compound	symmetry	system	functional	remark	result
Ge3Si13	Cm	-2% strain applied along the [100] axis	GFN1-xTB (tight binding)	-	strain energy 3.823 meV per atom; σ (uniaxial, tension positive) -2.731 GPa
Ge3Si7	Imm2	ε_biax = +1.6% in the (001) plane	PET-MAD-S 1.6 (machine-learned potential)	-	strain energy 4.541 meV per atom; mean in-plane stress σ∥ (positive = tensile) 2.136 GPa
Mg2LaTaO6	R-3	+1% biaxial strain in the (0001) plane	DFT-PBEsol	-	strain energy 2.337 meV per atom; mean in-plane stress σ∥ (positive = tensile) 3.157 GPa
AlGa2As3	P3m1	+3% (0001) biaxial strain, out-of-plane dimension fixed	r2SCAN+rVV10	-	strain energy 22.16 meV per atom; mean in-plane stress σ∥ (positive = tensile) 4.963 GPa
NbWS2Te2	P3m1	-3% strain applied along the [11-20] axis	DFT-r2SCAN	doubtful: it includes the strain energy of another functional's geometry	strain energy 4.674 meV per atom
Zn3Cd2S5	R3m	ε_biax = +1.2% in the (0001) plane	Stillinger-Weber (force field)	-	strain energy 3.016 meV per atom; mean in-plane stress σ∥ (positive = tensile) 1.840 GPa
C14 Laves phase NbFe2	P63/mmc	+2% biaxial strain in the (0001) plane, other dimensions held	PET-OMat-S (machine-learned potential)	-	strain energy 9.124 meV per atom; mean in-plane stress σ∥ (positive = tensile) 5.969 GPa
Co3NiSi8	Pmmm	+4.5% uniaxial strain along [100], other dimensions held	PET-OMat-S (machine-learned potential)	-	strain energy 17.48 meV per atom; σ (uniaxial, tension positive) 9.820 GPa
WSSe	-	sheet, +1.6% biaxial strain in its plane	DFT-r2SCAN	-	strain energy 7.962 meV per atom; mean in-plane stress (σxx + σyy)/2 (negative in compression) 2.602 N/m
V2Ti3N5	Immm	-0.5% strain applied along the [100] axis	PET-MAD-S 1.6 (machine-learned potential)	-	strain energy 0.246 meV per atom; σ (uniaxial, tension positive) -1.710 GPa
SnTiSr2O6	I4/m	+2% strain applied along the [110] axis	vdW-DF-C09	-	strain energy 3.829 meV per atom; σ (uniaxial, tension positive) 4.737 GPa
scheelite HfGeO4	-	+2.25% strain applied along the [110] axis	DFT-r2SCAN	-	strain energy 4.821 meV per atom; σ (uniaxial, tension positive) 6.629 GPa